Simulation summary

| Compound | Symmetry | Method | Result | expt. |
|---|---|---|---|---|
| La2IrIn8 | P4/mmm | r2SCAN meta-GGA | crystal density 8.31 g/cm3; decomposition energy ΔE<sub>d</sub> (compound minus competing phases) -2 meV per atom; E<sub>coh</sub> per atom 3.66 eV per atom; electronic DOS g(E<sub>F</sub>) 0.37 per eV per atom | - |
| tetragonal LiYO<sub>2</sub> | - | r2SCAN meta-GGA | crystal density 4.16 g/cm3; decomposition energy ΔE<sub>d</sub> (compound minus competing phases) 32 meV per atom; E<sub>coh</sub> per atom 5.99 eV per atom | LiYO2 (phase not stated): density 4.12 g/cm³ |
| In<sub>3</sub>Si<sub>2</sub>H<sub>2</sub>S<sub>3</sub> | P2<sub>1</sub>/m, #11 | r2SCAN+rVV10 | crystal density 3.67 g/cm3; decomposition energy ΔE<sub>d</sub> (compound minus competing phases) 40 meV per atom; E<sub>coh</sub> per atom 3.53 eV per atom | - |
| L12 TiRh<sub>3</sub> | - | r2SCAN meta-GGA | crystal density 10.62 g/cm3; E<sub>coh</sub> per atom 5.92 eV per atom; electronic DOS g(E<sub>F</sub>) 0.825 per eV per atom | density 10.51 g/cm³ |